Q: What does PBEsol on HSE06 geometries give for the (Li_Mg–N_O) defect complex in B1 MgO (charge +3, spin 1/2, about Cs symmetry, nucleus: N with 2 O at 1.36 Å, 1 Li at 1.86 Å and 3 Mg at 2.34 to 2.46 Å, part of the defect and with the most spin)?
A: The ¹⁴N isotropic hyperfine coupling constant is 21.4 MHz, the ¹⁴N anisotropic hyperfine constant b (A∥ = a + 2b) is 33.4 MHz, the C_Q(¹⁴N) is 4.91 MHz and the Voronoi spin population of the atom is 0.524 electrons.

Q: What does r2SCAN give for a Zn atom (bonded to 4 O; 3.43 Å from the defect) at an O vacancy holding one H (charge +1; as H on metal; the missing O was bonded to 1 Ga and 3 Zn; nearest metals Ga at 1.8 Å, Zn at 2.0 Å, Zn at 2.3 Å, Zn at 3.1 Å and Ga at 3.4 Å) in amorphous Ga-Zn oxide (Ga:Zn = 1:2) (remark: not checked against measurements; a learned potential made the glass; includes a lasting rearrangement of the glass; without the cell's charged background, about 0.2 eV higher per unit of positive charge; with the core hole its sign may differ)?
A: The initial-state Zn 1s binding energy relative to the average for zinc in the defect-free film is 0.20 eV and the initial-state Zn 1s core-level shift (CLS) from the same atom's binding energy in the pristine structure is 0.11 eV.

Task: estimate the HSE06 result for an added Si atom (bonded to 3 N at 1.76 to 1.80 Å; 0.9 Å into the GaN from the interface at the Ga face (0001) of GaN) at a Ga dangling bond (backed by three N) with Si in place of the Ga (charge +1; spin moment 1 μB; 0.9 Å into the GaN from the interface at the Ga face (0001) of GaN) in a stack of polar-oriented GaN with SiO₂ overlayers (remark: one small model of the interface).
Answer: IAO atomic charge of silicon in the electronic ground state 1.13 e

Task: estimate the r²SCAN+rVV10//rev-vdW-DF2 result for MoCp(CO)2(NO) adsorbed on Mo(110) precovered with 4.6 NH per nm² (1.75 nm² cell) (remark: the same calculation in rev-vdW-DF2 missed its lab check on clean surfaces; an adsorbed state may be short-lived; it may split as it lands).
Answer: change in adsorption energy relative to the clean surface (positive = weaker binding) 0.76 eV